| formula | system | method | ionization potential [eV] |
|---|---|---|---|
| ZrS2Br2 | neutral Zr vacancy in a sheet, 30-atom cell | DFT-PBEsol | 6.14 |